Simulation summary

formula & space group & case & method & remark & result \\
\hline
Na$_3$AgO & Pm$\bar{3}$m, No. 221 & under biaxial strain of -2.4% in the (001) plane & PBEsol & - & energy relative to the unstrained cell 5.480 meV/atom; mean in-plane stress, positive in tension -1.822 GPa \\
GaB$_2$P$_3$ & Cmc2$_1$, No. 36 & under biaxial strain of -1.2% in the (100) plane & PBE+D3(BJ) & - & energy relative to the unstrained cell 4.350 meV/atom; mean in-plane stress, positive in tension -4.160 GPa \\
In5GaN6 & P31m & +2% uniaxial strain along [1-100] & LDA & - & energy relative to the unstrained cell 2.968 meV/atom; uniaxial stress, positive in tension 3.416 GPa \\
β-tungsten disilicide & - & +2.4% (0001) biaxial strain, out-of-plane dimension fixed & PW91 & - & energy relative to the unstrained cell 22.02 meV/atom; mean in-plane stress, positive in tension 10.05 GPa \\
WMoO$_6$ & Fm$\bar{3}$m, No. 225 & -0.5% [111] uniaxial strain & PBE & - & energy relative to the unstrained cell 0.197 meV/atom; uniaxial stress, positive in tension -0.906 GPa \\
Ba$_2$SrTi$_3$O$_9$ & Pmm2, No. 25 & +4.5% [100]/[001] shear strain & rigid-ion Morse (force field) & doubtful & energy relative to the unstrained cell 10.36 meV/atom; shear stress 5.870 GPa \\
CdGeI$_4$ & Pm, No. 6 & -1.5% [010] uniaxial strain & PBE+D3(BJ) & - & energy relative to the unstrained cell 0.929 meV/atom; uniaxial stress, positive in tension -0.561 GPa \\
PdCrO$_2$ & C2/m, No. 12 & under biaxial strain of +3% in the (001) plane & PET-OMat-S (machine-learned potential) & doubtful & energy relative to the unstrained cell 16.43 meV/atom; mean in-plane stress, positive in tension 7.109 GPa \\
Ti$_3$CoPd$_2$Ge$_3$ & Amm2, No. 38 & -2% [001] uniaxial strain & PET-MAD-S 1.6 (machine-learned potential) & - & energy relative to the unstrained cell 3.233 meV/atom; uniaxial stress, positive in tension -3.526 GPa \\
MoFeNi$_2$ & Pmmm, No. 47 & +3% (001) biaxial strain, out-of-plane dimension fixed & PBEsol & doubtful & energy relative to the unstrained cell 33.41 meV/atom \\
PtCo$_2$Ni & P3m1, No. 156 & -2.4% [1$\bar{1}$00] uniaxial strain, lateral dimensions fixed & MACE-MPA-0 (machine-learned potential) & - & energy relative to the unstrained cell 8.624 meV/atom; uniaxial stress, positive in tension -9.517 GPa \\
In$_2$TeSe & - & 2D sheet, uniaxial strain of +2% in the sheet plane, transverse to the shortest primitive vector & PW91 & - & energy relative to the unstrained cell 2.158 meV/atom; uniaxial stress, positive in tension 0.842 N/m \\
MgCd$_2$SSe$_2$ & Imm2, No. 44 & under biaxial strain of -2.4% in the (001) plane & AM05 & - & energy relative to the unstrained cell 4.940 meV/atom; mean in-plane stress, positive in tension -1.195 GPa \\
Ca$_3$Ag$_3$SbPAs & P$\bar{6}$, No. 174 & under biaxial strain of -1% in the (0001) plane & SevenNet-0 (machine-learned potential) & - & energy relative to the unstrained cell 1.069 meV/atom; mean in-plane stress, positive in tension -0.775 GPa \\
Cd$_3$SSe$_2$ & R3, No. 146 & +3% (0001) biaxial strain, out-of-plane dimension fixed & Stillinger-Weber (force field) & - & energy relative to the unstrained cell 19.87 meV/atom; mean in-plane stress, positive in tension 3.751 GPa \\
PtAuSn$_8$ & C222, No. 21 & under biaxial strain of +1.2% in the (010) plane & PET-OMAD-S (machine-learned potential) & - & energy relative to the unstrained cell 1.989 meV/atom; mean in-plane stress, positive in tension 1.119 GPa \\